GaP (space group F-43m) doped with 7.7×10²⁰ cm⁻³ S occupying 3.12% of the P sublattice, host at its undoped r2SCAN lattice constants, with an ordered array of neutral impurities by r2SCAN (remark: not checked against measurements) -> difference in Fermi level depth in the conduction band (with SOC minus without, undoped host, rigid bands, equal electron count) 0.000 eV
diamond cubic Si (Fd-3m), Au on Si's site next to Se on Si's site, charge 0, spin 1/2, about Cs symmetry by PBEsol on HSE06 geometries (remark: not a gapped ground state in this method; sensitive to the k-mesh) -> sum of Au atomic spin populations 0.15 electrons, sum of Se atomic spin populations 0.01 electrons, sum of Si atomic spin populations 0.84 electrons